Computed values

Q: What does r2SCAN give for silver cobalt selenide (AgCoSe2) (space group I-42d, no. 122)?
A: The electronic density of states near the Fermi level (within about 0.2 eV) is 0.842 states/eV per atom and the highest spin moment of any atom is 2.192 Bohr magnetons.

Q: What does HSE06 give for S3Se2Zn5 (space group Cm, no. 8)?
A: The lattice parameter a is 12.98 Å, the unit-cell parameter b is 3.913 Å, the c-axis lattice parameter is 9.585 Å, the ρ_calc is 4.554 g cm⁻³, the mean NN distance is 2.371 Å and the interaxial angle β in the conventional cell is 119.5 deg.

Q: What does N12 give for ScZrRuPt intermetallic (space group I-4m2, no. 119)?
A: The theoretical bandgap energy is 0.00 eV.

Q: What does PBEsol give for WCu4 (space group I4/mmm)?
A: The bulk modulus B0 is 196 GPa.

Task: estimate the OFR2 result for ScAu5 intermetallic (space group P-62m, no. 189).
Answer: heat of formation -0.41 eV/atom

Q: What does HSE06 give for tantalum molybdenum nitride (Ta5MoN6) (space group P-62m, no. 189)?
A: The electronic density of states near the Fermi level (within about 0.4 eV) is 0.173 states/eV per atom.

Task: estimate the rVV10 result for S2Se4V3 (space group P-3m1, no. 164) (cell parameters taken from Sn3S2Se4) (remark: without LO-TO splitting).
Answer: highest phonon wavenumber at q = 0 (without LO–TO splitting) 215 cm^-1

Q: What does HSE06 give for Cd2PbS2Te (space group I-4m2, no. 119) (cell parameters taken from Cd2HgS2Te)?
A: The theoretical bandgap energy is 1.53 eV.

Q: What does PET-OMAD-S (machine-learned potential) give for TaRuN2 (space group P321)?
A: The V/N is 10.9 Å³ per atom.

Q: What does r2SCAN+SOC give for Al5Ga intermetallic (space group C2, no. 5)?
A: The heat of formation is 0.19 eV/atom.

Task: estimate the r2SCAN result for Pb5SSe2Te2 (space group R3m, no. 160).
Answer: theoretical min. direct gap 0.774 eV

Task: estimate the HSE06 result for ScRhZn2 intermetallic (space group I4/mmm, no. 139).
Answer: electronic density of states near the Fermi level (within about 0.2 eV) 0.247 states/eV per atom and average Fermi velocity 8.672 10⁵ m/s